Computed values

Formula  System  Theory  Remark  Result
aqueous cleavage of the Si-N bond of Si(SiH3)3-NHSiH3 (a cluster model of silicon-rich nitride) by water (helped by H3PO4)  3 further explicit waters, etchant at 1 mol/L, direct path with no adduct  LC-ωPBE-D3(BJ)/SMD//B3LYP-D4  this method missed its lab check  free energy of the pre-reaction complex with respect to the isolated reactants at 25 °C 28.1 kJ/mol; activation free energy with respect to the isolated reactants at 25 °C (Si–N scission with Si–O formation and H transfer) 36.5 kJ/mol; product-complex free energy at 25 °C, referenced to the free reactants -14.7 kJ/mol
reaction SiF3-OGa(OH)2(H2O) + HF2⁻ (aqueous Si–O cleavage, Ga silicate cluster model)  3 further explicit waters, etchant at 1 mol/L, associative path  PBE0-D3(BJ)/SMD//B3LYP-D4  this method missed its lab check; includes the metal's uptake of water; the metal may hold too few waters; forms with a further bridge, which can be much lower, were left out  free energy of the pre-reaction complex with respect to the isolated reactants at 25 °C -15.6 kJ/mol; relative Gibbs energy of TS1 (Si-F bond forming and H transfer, 25 °C, separated reactants taken as zero) 2.5 kJ/mol; Gibbs energy change from the separated reactants to the first intermediate (adduct) at 25 °C -31.9 kJ/mol; second-intermediate free energy referenced to the free reactants (adduct, 25 °C) -27.7 kJ/mol; Gibbs free energy of TS3 (Si–F bond formation with H transfer) relative to the separated reactants at 25 °C -7.3 kJ/mol; Gibbs energy ΔG at 25 °C of the third intermediate (an adduct) referenced to infinitely separated reactants -53.8 kJ/mol
wet-etch step in which H3PO4 in water breaks the Si-O bond of the SiO2 cluster model SiF3-OSi(OH)3  1 further explicit water, etchant at 1 mol/L, associative path  PBE0-D3(BJ)/SMD//B3LYP-D4  this method missed its lab check  free energy of the pre-reaction complex with respect to the isolated reactants at 25 °C 9.3 kJ/mol; Gibbs energy change from the separated reactants to the first intermediate (adduct) at 25 °C 0.5 kJ/mol; Gibbs free energy of TS2 (Si–O bond formation) relative to the separated reactants at 25 °C 37.5 kJ/mol; second-intermediate free energy referenced to the free reactants (adduct, 25 °C) 28.7 kJ/mol; Gibbs energy ΔG at 25 °C of the third intermediate (an adduct) referenced to infinitely separated reactants 43.0 kJ/mol; fourth transition-state free energy with respect to infinitely separated reactants (silicon–oxygen bond cleavage, 25 °C) 45.8 kJ/mol
the aqueous cleavage of the Ga-N bond of Ga(OH)2(H2O)-NHGa(OH)2(H2O) (a cluster model of GaN) by H2SO4  3 further explicit waters, etchant at 1 mol/L, its parts already together, a path on which the metal first binds the new group  LC-ωPBE-D3(BJ)/SMD//B3LYP-D4  this method missed its lab check; includes the metal's uptake of water; the metal may hold too few waters; forms with a further bridge, which can be much lower, were left out  free energy of the pre-reaction complex with respect to the isolated reactants at 25 °C -49.9 kJ/mol; ΔG‡(TS1) vs. separated reactants (Ga–O formation, 25 °C) -31.3 kJ/mol; Gibbs free energy of the intermediate (bond intact, new non-water ligand on the metal) relative to the separated reactants at 25 °C -73.0 kJ/mol; product-complex free energy at 25 °C, referenced to the free reactants -82.3 kJ/mol
aqueous oxidation of the Si-Si bond of SiH(OSiH3)(SiH3)-SiH3 (a cluster model of silicon's native oxide) by H2SO5  3 further explicit waters, etchant at 1 mol/L, its parts already together, multistep oxidation  ωB97M-V/SMD//B3LYP-D4  this method missed its lab check  free energy of the pre-reaction complex with respect to the isolated reactants at 25 °C 30.0 kJ/mol; relative Gibbs energy of TS1 (Si-O bond forming and H transfer, 25 °C, separated reactants taken as zero) 104.5 kJ/mol; ΔG_IM relative to the sum of the isolated reactants (adduct intermediate, T = 25 °C) 88.0 kJ/mol; Gibbs free energy of TS2 (Si–O formation, Si–Si and O–O cleavage, H transfer) relative to the separated reactants at 25 °C 108.9 kJ/mol; product-complex free energy at 25 °C, referenced to the free reactants -505.6 kJ/mol
Si–Si bond breaking by HF attack on SiH2(SiH3)-SiH3 in water (cluster model for Si)  4 further explicit waters, etchant at 1 mol/L, direct path with no adduct  ωB97M-V/SMD//B3LYP-D4  this method missed its lab check  free energy of the pre-reaction complex with respect to the isolated reactants at 25 °C 30.6 kJ/mol; Gibbs energy of activation Δ‡G at 25 °C referenced to the separated reactants (Si–F bond making, Si–Si bond breaking, 3 hydrogen transfers) 107.2 kJ/mol; product-complex free energy at 25 °C, referenced to the free reactants -47.4 kJ/mol
aqueous-phase reaction of HF plus H3O⁺ with the aluminum silicate model cluster Al(OH)2(H2O)–OSi(OH)3 that breaks the Al–O bond  3 further explicit waters, etchant at 1 mol/L, its parts already together, a path on which the metal first binds the new group  ωB97M-V/C-PCM//B3LYP-D4  this method missed its lab check; includes the metal's uptake of water; the metal may hold too few waters; forms with a further bridge, which can be much lower, were left out  free energy of the pre-reaction complex with respect to the isolated reactants at 25 °C -72.5 kJ/mol; free energy of the third transition state (Al-O bond breaking) with respect to the isolated reactants at 25 °C -40.8 kJ/mol
the aqueous oxidation of the Si-H bond of SiH-H on an edge of a ten-atom cage cut from silicon and capped with H, as on a (100) face (a cluster model of silicon) by H2O2 with F⁻  3 further explicit waters, etchant at 1 mol/L, its parts already together, multistep oxidation  PBE0-D3(BJ)/SMD//B3LYP-D4  this method missed its lab check  free energy of the pre-reaction complex with respect to the isolated reactants at 25 °C 25.8 kJ/mol; free energy of TS1 with respect to the isolated reactants at 25 °C (Si–O formation with 2 H transfers) 69.7 kJ/mol; ΔG_IM relative to the sum of the isolated reactants (adduct intermediate, T = 25 °C) 70.0 kJ/mol; Gibbs free energy change from the separate reactants to transition state 2 (O–H bond formation, Si–H and O–O bond rupture, H transfer) at 25 °C 109.0 kJ/mol; product-complex free energy at 25 °C, referenced to the free reactants -398.2 kJ/mol
OH⁻ attack on a Si(OSiH3)(OH)2-OSiH3 cluster representing SiO2 with Si–O bond rupture in aqueous medium  no further explicit waters, etchant at 1 mol/L, associative path  r²SCAN-D4/SMD//B3LYP-D4  this method missed its lab check; with so few waters the separated reactants lie too high, so the etchant seems too reactive  free energy of the pre-reaction complex with respect to the isolated reactants at 25 °C -62.4 kJ/mol; relative Gibbs energy of TS1 (Si-O bond forming and H transfer, 25 °C, separated reactants taken as zero) -3.8 kJ/mol; ΔG_IM relative to the sum of the isolated reactants (adduct intermediate, T = 25 °C) -57.3 kJ/mol; Gibbs free energy change ΔG on going from the separated reactants to the second TS (Si–O scission) at 25 °C -32.8 kJ/mol; product-complex free energy at 25 °C, referenced to the free reactants -57.6 kJ/mol
Si-H bond of Si(SiH3)F2-H, a model cluster for silicon, oxidized by aqueous H2O2 in the presence of HF  3 further explicit waters, etchant at 1 mol/L, its parts already together, multistep oxidation  ωB97M-V/SMD//B3LYP-D4  this method missed its lab check  free energy of the pre-reaction complex with respect to the isolated reactants at 25 °C 20.6 kJ/mol; ΔG_IM relative to the sum of the isolated reactants (adduct intermediate, T = 25 °C) 37.5 kJ/mol; Gibbs free energy change from the separate reactants to transition state 2 (O–H bond formation, Si–H and O–O bond rupture, H transfer) at 25 °C 84.9 kJ/mol; product-complex free energy at 25 °C, referenced to the free reactants -454.7 kJ/mol
wet-chemical Si-H bond oxidation by aqueous H2O2 in a Si(SiH3)3-H cluster representing silicon  1 further explicit water, etchant at 1 mol/L, multistep oxidation  r²SCAN-D4/SMD//B3LYP-D4  this method missed its lab check  free energy of the pre-reaction complex with respect to the isolated reactants at 25 °C 28.1 kJ/mol; ΔG‡(TS1) vs. separated reactants (Si–O formation, 25 °C) 138.0 kJ/mol; ΔG_IM relative to the sum of the isolated reactants (adduct intermediate, T = 25 °C) 127.3 kJ/mol; Gibbs free energy of TS2 (H–O bond formation, Si–H and O–O bond cleavage) relative to the separated reactants at 25 °C 125.6 kJ/mol; product-complex free energy at 25 °C, referenced to the free reactants -378.1 kJ/mol
aqueous peracetic acid–HF oxidation of the Si–H bond of SiH2(GeH3)–H as a molecular model of SiGe  3 further explicit waters, etchant at 1 mol/L, its parts already together, multistep oxidation  PBE0-D3(BJ)/SMD//B3LYP-D4  this method missed its lab check  free energy of the pre-reaction complex with respect to the isolated reactants at 25 °C 23.8 kJ/mol; ΔG_IM relative to the sum of the isolated reactants (adduct intermediate, T = 25 °C) 94.9 kJ/mol; Gibbs free energy of TS2 (H–O bond formation, Si–H and O–O bond cleavage) relative to the separated reactants at 25 °C 121.3 kJ/mol; product-complex free energy at 25 °C, referenced to the free reactants -393.4 kJ/mol